C16H8F4I2N2O2 (space group P-1) was studied in r2SCAN+D3(BJ), where its electron band mass equals 1.57 m_e. CuNi2Mo (space group I4/mmm) was studied in MACE-MPA-0 (machine-learned potential), where its bulk modulus B_0 equals 227 GPa. NiPtIr2 (space group Pmm2) was studied in vdW-DF2 (remark: doubtful: it includes the strain energy of another functional's geometry), where its energy relative to the I-4m2 phase equals -6.60 meV/atom. PtFe2 (space group C2/m) (at 9 GPa) was studied in GGA-PBEsol, where its average DOS within approximately ±0.2 eV of the Fermi level equals 0.892 states/eV per atom, its spin polarization ratio near the Fermi energy equals -23.41 % and its largest local spin magnetic moment μ_spin equals 2.747 μB. Ni4SiGe3 (space group Pm) (+3% biaxial strain in the (010) plane) was studied in revTPSS, where its average DOS within approximately ±0.2 eV of the Fermi level equals 0.318 states/eV per atom. In3PAs2 (space group Pm) (Pm order with 50% unlike pairs) was studied in PET-OMat-S (machine-learned potential), where its E_rel (reference: Pm ordering, 44% unlike pairs) equals 0.767 meV/atom. Within HSE, Pd2HfCd (space group Fm-3m) is found to have a wavenumber of the lowest-lying optical phonon at the Brillouin zone centre (negative if imaginary) of 103.9 cm-1. W2B (space group I4/mcm) was studied in HSE, where its average DOS within approximately ±0.2 eV of the Fermi level equals 0.424 states/eV per atom.